Simulation summary

MACE-MPA-0+D3(BJ) (machine-learned potential) run on β-InSe (P63/mmc) finished: volume per atom = 30 Å3/atom
PBE run on Cd7S5Se2 (R3m, No. 160), (0001) in-plane biaxial strain of -4.5% finished: volume per atom = 26 Å3/atom